Calculated properties

La3Cu9Ga2 in Immm by DFT (r2SCAN) → states at the Fermi level 0.51 per eV per atom
P2S3Sc6 in No. 12 by DFT (r2SCAN) → states at the Fermi level 0.46 per eV per atom